Simulation summary

crystal; space group; case; theory; remark; result; measured
LaAgCu(110) surface; C2/m, No. 12; thickness t = 7.7 Å; HSE; -; vacuum work function 2.4 eV; -
Ca₂PdAl₃; R3̄m, No. 166; -; AM05; -; density of states N(E) averaged over approximately EF ± 0.4 eV 0.490 states/eV per atom; -
CaY₂SnN; P4/mmm, No. 123; neutral Sn self-interstitial (Snᵢ), 30-atom cell, chemical potentials of the pure elements; TM; doubtful: it includes the strain energy of another functional's geometry; formation energy 1.8 eV; -
Zr6AuSn; Pm-3; -; r²SCAN; -; length of lattice vector a 5.562 Å; -
Ag₄Cu(110) surface; P4/mmm, No. 123; thickness t = 4.0 Å; DFT-LDA; doubtful: it includes the strain energy of another functional's geometry; surface energy σ 1.4 J m-2; -
kyanite (Al₂SiO₅); P1̄, No. 2; -; HSE; -; "calculated maximum gap around the Fermi energy 7.704 eV; calculated energy gap between occupied and unoccupied states 7.704 eV"; band gap = 9.4 eV (kyanite, 300 K, normal-incidence specular reflectance)
WIr8; I4/mmm; (001) surface, 5.8 Å film; PET-MAD-S 1.6 (machine-learned potential); -; surface energy σ 3.2 J m-2; -
SrZn₂Al₅(010) surface; Immm, No. 71; thickness t = 18.3 Å; MS-B86bl; -; vacuum work function 3.9 eV; -
Mg₆LaSc; P4/mmm, No. 123; neutral Sc-on-Mg antisite defect (ScMg) (next to 2 La, 10 Mg and 2 Sc), 32-atom cell, chemical potentials of the pure elements; r²SCAN; -; formation energy 0.5 eV; -
Au₄Ag₂LiCd₂; Cm, No. 8; -; GGA-PBEsol; -; "density of states N(E) averaged over approximately EF ± 0.4 eV 0.267 states/eV per atom; formation energy referenced to the C2/m phases of Au₄Ag₂Li₃ and Au₄Ag₂Cd₃ -11.35 meV per atom"; -
Sc₄In₃N₇; Imm2, No. 44; Pb dopant on an In site (PbIn) (site 3 of 3), 1 out of 6; HSE; doubtful: it includes the strain energy of another functional's geometry; ΔE_sub 2.9 eV; -
SnSi7C2; Cm; neutral Si vacancy (site 6 of 7), 30-atom cell; optB88-vdW; -; density of states N(E) averaged over approximately EF ± 0.4 eV 0.068 states/eV per atom; -
Ta₄GaTe₄S₄; F4̄3m, No. 216; -; optB88-vdW; -; calculated band gap 0.0 eV; -
ZnHfN₂(112̄0) surface; P3m1, No. 156; thickness t = 8.1 Å; GGA-PBEsol; -; electron affinity χ 2.4 eV; -
RbAlO₂(110) surface; I4̄2d, No. 122; thickness t = 7.9 Å; SevenNet-l3i5 (machine-learned potential); -; surface energy σ 1.1 J m-2; -
TiTaMo₄(010) surface; Cmmm, No. 65; thickness t = 4.8 Å; r2SCAN+SOC; -; calculated band gap 0.0 eV; -
PtCoO₂; R3̄m, No. 166; -; r²SCAN; -; density of states N(E) averaged over approximately EF ± 0.4 eV 0.157 states/eV per atom; -
ZnSnSb₂; I4̄2d, No. 122; -; PET-MAD-S 1.6 (machine-learned potential); -; enthalpy of formation -0.1 eV atom⁻¹; -
SrTl; Pm-3m; (110) surface, 14.2 Å film; r²SCAN; -; vacuum work function 3.1 eV; -
TiCoPtAl; R3m, No. 160; neutral Pt-on-Co antisite defect (PtCo), cell size N_atoms = 32; r²SCAN; doubtful: the moment doesn't fit the electron count, so bands are partly filled on this k-mesh; "cell spin magnetic moment 0.596 μ_B; maximum local spin moment 1.669 μ_B"; -
FePtNi₂; I4/mmm, No. 139; neutral Pt monovacancy (VPt), cell size N_atoms = 32; GGA-PBEsol; -; "density of states N(E) averaged over approximately EF ± 0.4 eV 0.971 states/eV per atom; spin polarisation near the Fermi level -44.90 %; cell spin magnetic moment 36.18 μ_B; maximum local spin moment 3.019 μ_B"; -
2H-NbS₂; -; I dopant on a S site (IS), 1 out of 16; HSE; doubtful: the cells may differ in a second way, such as a distortion that only some of them made, so their differences needn't come from the stated change; density of states N(E) averaged over approximately EF ± 0.4 eV 0.391 states/eV per atom; -
Zr₃Ge₂; P4/mbm, No. 127; neutral Ge monovacancy (VGe), cell size N_atoms = 30; r²SCAN; -; "average outward movement of the atoms coordinating the defect site -0.006 Å; greatest distance moved by any host atom 0.049 Å"; -
Co4Pt5Ni4; P-1; -; r²SCAN; -; "density of states N(E) averaged over approximately EF ± 0.4 eV 0.856 states/eV per atom; spin polarisation near the Fermi level -61.66 %; maximum local spin moment 2.091 μ_B"; -
TiCo₂NiSi₂; Pmn2₁, No. 31; neutral Co monovacancy (VCo) (4-fold site), cell size N_atoms = 24; r²SCAN; -; density of states N(E) averaged over approximately EF ± 0.4 eV 0.664 states/eV per atom; -
monoclinic Ga2S3; Cc; Te substituting for Ga (site 1 of 2), 1 in 24; HSE; -; "calculated maximum gap around the Fermi energy 1.014 eV; calculated energy gap between occupied and unoccupied states 1.014 eV; cell spin magnetic moment 1 μ_B; maximum local spin moment 0.260 μ_B"; undoped Ga2S3 (Cc): band gap = 3.4 eV
BaSi2; P4332; Au substituting for Si, 1 in 16; GGA-PBEsol; doubtful; ΔE_sub -0.9 eV; -
Sr₄Mg₂In₆Al₇Cd; C2, No. 5; short dopant–dopant distance; r²SCAN; doubtful; defect–defect interaction energy (negative if attractive) 0.127 eV; -
RbK₂PtO₄(100) surface; I4̄m2, No. 119; thickness t = 6.3 Å; GGA-PBEsol; -; density of states N(E) averaged over approximately EF ± 0.2 eV 1.556 states/eV per atom; -
CaZnAs; C2/m; (001) surface, 12.7 Å film; HISS; -; calculated minimum vertical band gap 1.622 eV; -
LaMo₆Se₈; R3̄, No. 148; P dopant on a Se site (PSe) (4-fold site), 1 out of 16; r2SCAN+SOC; doubtful: it includes the strain energy of another functional's geometry; ΔE_sub 1.1 eV; -
Ti₂FeCoSb₂; I4̄2d, No. 122; neutral Fe-on-Co antisite defect (FeCo), 24-atom cell, chemical potentials of the pure elements; MACE-MPA-0 (machine-learned potential); -; formation energy 0.8 eV; -